Calculated properties

SiMe3Cl adsorbed on bare Si(100), with buckled dimers (p(2×2)) (associative (non-dissociative) adsorption at 0.85 nm⁻²) was studied in r²SCAN+rVV10 (remark: this method missed its lab check; at best metastable, as a reacted form is lower in r2SCAN+rVV10), where its E_ads (negative for stable adsorption) equals -0.68 eV.
Cl2 adsorbed on the α-quartz SiO2 (0001) surface (9.7 geminal silanols nm⁻²) (associative (non-dissociative) adsorption at 0.70 nm⁻²) was studied in ωB97M-V//r²SCAN+rVV10 (remark: the same calculation in r2SCAN+rVV10 missed its lab check), where its E_ads (negative for stable adsorption) equals -0.26 eV.
adsorption structure of CH4 on bare, non-hydroxylated m-HfO2(-111) (associative (non-dissociative) adsorption at 0.76 nm⁻²) was studied in rev-vdW-DF2//r²SCAN+rVV10, where its E_ads (negative for stable adsorption) equals -0.22 eV.
Within RPBE-D3//r²SCAN+rVV10, MeSH adsorbed on amorphous Al2O3 with 7.2 OH per nm² (associative (non-dissociative) adsorption at 0.90 nm⁻²) (remark: not checked against measurements; one small patch, and a learned potential made the glass; the surface is metastable, as it has a lower form) is found to have an E_ads (negative for stable adsorption) of -0.77 eV.
HfCl4 adsorbed on β-Si3N4(0001) bearing 6.0 Si–H bonds and 6.0 NH groups per nm² (associative (non-dissociative) adsorption at 0.67 nm⁻²) was studied in RPBE-D3//r²SCAN+rVV10 (remark: not checked against measurements), where its E_ads (negative for stable adsorption) equals -0.67 eV.
Within RPBE//rev-vdW-DF2, Ru(C6H6)(chd) adsorbed on Ru(0001) precovered with 5.0 O per nm² (1.59 nm² cell, chd: 1,3-cyclohexadiene) (remark: the same calculation in rev-vdW-DF2 missed its lab check on clean surfaces) is found to have an adsorption energy (negative values indicate binding) of 0.46 eV and a ΔΔE_ads vs. clean surface (positive = weaker binding) of 0.27 eV.